Calculated properties

Crystal & System & Functional & Remark & Result \\
\hline
TiCl$_4$ adsorption on OH- and H-covered Ge(100)-2×1, one OH and one H per dimer, all OH on the same side of the row & adsorbed without dissociation, 0.78/nm² & rev-vdW-DF2//r2SCAN+rVV10 & not checked against measurements & energy of adsorption, negative when adsorption is favorable -1.04 eV \\
N2O adsorbed on bare amorphous InGaZnO4 & coverage 0.86 per nm², intact & r2SCAN+rVV10 & not checked against measurements; one small patch, and a learned potential made the glass & energy of adsorption, negative when adsorption is favorable -0.63 eV \\
BCl3 adsorbed on bare β-Mo2N(001) & coverage 0.69 per nm², intact & rev-vdW-DF2 & the same calculation in r2SCAN+rVV10 missed its lab check; the surface is metastable, as it has a lower form; at best metastable, as a reacted form is lower in r2SCAN+rVV10 & energy of adsorption, negative when adsorption is favorable -2.29 eV \\
acetylacetone (enol) adsorbed on Si(100)-(2×1), with one F on each dimer atom & coverage 0.85 per nm², intact & ωB97M-V//r2SCAN+rVV10 & not checked against measurements & energy of adsorption, negative when adsorption is favorable -0.88 eV \\
O$_3$ on an a-Si$_3$N$_4$ slab with 4.3 NH$_2$ and 4.3 NH per nm² & adsorbed without dissociation, 0.86/nm² & RPBE-D3//r2SCAN+rVV10 & not checked against measurements; one small patch, and a learned potential made the glass; the surface is metastable, as it has a lower form; at best metastable, as a reacted form is lower in r2SCAN+rVV10 & energy of adsorption, negative when adsorption is favorable -0.85 eV \\
adsorbed NO on fluorinated monoclinic-phase HfO$_2$(001) with a bridging F density of 7.6 nm⁻² & adsorbed without dissociation, 0.95/nm² & ωB97M-V//r2SCAN+rVV10 & not checked against measurements; one of several forms of this termination; the surface is metastable, as it has a lower form & energy of adsorption, negative when adsorption is favorable -0.51 eV \\
H2O adsorbed on Si-terminated tetragonal MoSi2(112) precovered with 14.5 O per nm² & 1.24 nm² cell & rev-vdW-DF2 & this method missed its lab check on clean surfaces; the surface itself rearranges; the layer has a lower arrangement that the search missed; may include a further rebuilding of the surface & E$_{ad}$ (negative = bound) -1.28 eV; weakening of adsorption relative to the clean surface (positive if weaker) -0.85 eV \\
(benzene)(1,3-cyclohexadiene)ruthenium adsorbed on α-cristobalite SiO2(101) with 4.9 single silanols per nm² & adsorbed without dissociation, 0.61/nm² & r2SCAN+rVV10 & this method missed its lab check & energy of adsorption, negative when adsorption is favorable -0.84 eV \\